According to PBE+SOC, orthorhombic PtAgCuAl (space group #47) (+1% isotropic strain within the (001) plane) has a density of states within about 0.2 eV of the Fermi energy of 0.379 states/eV per atom and an average Fermi velocity of 6.666 10⁵ m/s.
At the LDA level, tetragonal CSiO$_4$ (space group #109) (remark: doubtful: it includes the strain energy of another functional's geometry) shows a formation enthalpy of -2.07 eV atom⁻¹.
According to LDA, InAlGaN3 (space group Cm) (remark: doubtful) has a hole conductivity effective mass (directional harmonic mean) of 0.528 m_0.
At the MEAM (force field) level, tetragonal Fe$_{13}$Mn$_3$ (space group #123) shows a bulk elastic modulus of 165 GPa.
At the PBEsol level, a freestanding sheet of BiSbSe$_3$ (uniaxial ε = +2% along the shortest lattice translation) shows a total energy per atom referenced to zero strain of 2.072 meV/atom and a uniaxial stress (tension positive) of 1.242 N/m.
At the PET-OMAD-S (machine-learned potential) level, orthorhombic CoNiCuAl$_3$ (space group #63) (at 3 GPa) shows a volume of 11.9 Å3/atom.
According to MACE-MPA-0+D3(BJ) (machine-learned potential), orthorhombic GeZr$_2$O$_6$ (space group #21) has a volume of 22.8 Å3/atom.
At the MACE-MPA-0+D3(BJ) (machine-learned potential) level, trigonal ordered Sn$_{0.125}$Si$_{0.875}$C (space group #156) shows a G$_H$ of 142.5 GPa, an E$_{VRH}$ of 349.7 GPa, a second-order elastic constant C$_{11}$ of 420.1 GPa, a second-order elastic constant C$_{12}$ of 129.8 GPa, a second-order elastic constant C$_{13}$ of 78.80 GPa and a second-order elastic constant C$_{33}$ of 509.6 GPa.
At the PBE+D3(BJ) level, Hf2ZrSe3Te3 (space group P3m1) shows a second-order elastic constant C$_{33}$ of 48.64 GPa and a second-order elastic constant C$_{44}$ of 16.53 GPa.
According to LDA, cubic carbon (space group #227) (-1% isotropic strain within the (001) plane) has a total energy per atom referenced to zero strain of 4.093 meV/atom and a mean biaxial stress (tension positive) of -12.11 GPa.
According to r²SCAN+D4, Ga3Al2P5 (space group R3m) has a hole conductivity effective mass (directional harmonic mean) of 0.286 m_0.
At the LDA level, trigonal Zr$_2$InS$_3$ (space group #164) (lattice fixed to that of Zr$_2$InSe$_3$) (remark: doubtful: it relaxed to a cell whose proportions differ from the given one's by over 8%) shows a density of states within about 0.2 eV of the Fermi energy of 0.551 states/eV per atom.
According to PBEsol, tetragonal yttrium oxide (space group #114) ((110) plane strained biaxially by +2.4%, remaining dimensions unchanged) has a m$_e$* of 0.51 m_0.
At the PBE level, rhombohedral ordered HgSe$_{0.5}$Te$_{0.5}$ (space group #160) (remark: doubtful) shows a unit-cell edge length c of 22.38 Å.
At the PBE0@PBE level, hexagonal rubidium antimonide (-1.2% isotropic strain within the (0001) plane) shows a calculated bandgap energy of 1.28 eV. Experiment gives Rb3Sb (cubic) a band gap of 1.0 eV (p-type).
According to PBE+U, zinc selenide has a second-order elastic constant C$_{44}$ of 37.90 GPa, a Poisson's ratio (Voigt–Reuss–Hill average) of 0.290, a polycrystalline P-wave velocity of 4.272 km/s, an aggregate shear-wave velocity V$_S$ of 2.324 km/s and a Debye temperature derived from elastic moduli of 270.8 K. Experimentally, it has a C44 of 44.1 GPa (cubic ZnS structure), a Poisson's ratio of 0.28 (polycrystal, CVD), a longitudinal speed of sound of 4.37 km/s, a transverse speed of sound of 2.46 km/s and a Debye temperature of 273 K.